Simulation summary

1. the first transition state in the aqueous cleavage of the Si-O bond of Si(OH)2-O in the ring Si(OH)2O(SiH2O) (a cluster model of strained SiO2) by two HF, 3 further explicit waters, etchant at 1 mol/L, its parts already together, associative path; at this point: Si-F forms and 4 H transfers: B3LYP-D4/C-PCM Si(central)–O(leaving) bond length 1.688 Å, magnitude of the imaginary frequency ν‡ 186 cm-1, forming Si–F bond distance 2.298 Å, angle between the forming bond and the leaving-group bond 81 degrees